According to r2SCAN+rVV10, SrAg2SiSe3S (P1) has a ratio of bulk modulus to shear modulus of 2.72, a longitudinal speed of sound of 3.68 km/s, a transverse wave speed cT of 1.83 km/s, an average sound velocity of 2.05 km/s, a Debye temperature of 212 K and a κL,min of 0.49 W/m·K. According to r²SCAN, Sr2PtHfO6 (P21/c) has an average volume per atom of 12.9 Å³/atom. At the HSE level, Ni5MnO4(BO3)2 (Pmc21) shows a maximum magnitude of the atomic-sphere moment μ(Mn) of 3.34 μB, a maximum magnitude of the atomic-sphere moment μ(Ni) of 1.72 μB and a maximum magnitude of the atomic-sphere moment μ(O) of 0.14 μB. At the HSE level, Rb5ClF4 (C2/m) shows a calculated energy gap of 6.54 eV. According to r²SCAN, CaLaZn2Si2 (P-3m1) has a reflectance at a wavelength of 450 nm of 40 %, a reflectance at a wavelength of 550 nm of 50 %, a reflectance at a wavelength of 633 nm of 50 % and a reflectance at a wavelength of 650 nm of 50 %. According to r²SCAN, EuGd2O4 (Fd-3m) has a ΔE to next VB (same spin) of 0.00 eV. According to r2SCAN+rVV10, NaCaInBr6 (P-31c) has a 5s-projected electron count per In site in the occupied bands of 0.9, a centroid of the occupied In 5s PDOS (E_VBM = 0) of -5.51 eV, a 5p-projected electron count per In site in the occupied bands of 1.5, a 4p-projected electron count per Br site in the occupied bands of 5.5 and a centroid of the occupied Br 4p PDOS (E_VBM = 0) of -1.24 eV. At the r²SCAN level, NaCa2LaS4 (P2/m) shows a magnitude of CQ(La) of 33.0 MHz and a highest nuclear quadrupole resonance frequency of lanthanum of 7.07 MHz. At the HSE level, BaTb2S4 (Pnma) (remark: 4f levels left out) shows a calculated energy gap of 2.58 eV. At the r2SCAN+rVV10 level, the 237Np Mössbauer spectrum of RbLiNpTe3 (Cmcm) shows a Np Mössbauer shift δ (w.r.t. NpAl2) of 5 mm/s. According to r2SCAN+rVV10, Ba2CaPo3 (P-3m1) has a calculated lowest direct energy gap with spin–orbit effects of 1.66 eV. According to r2SCAN+U, Cs3FeF6 (Fm-3m) has a ΔEf of -2.92 eV per atom.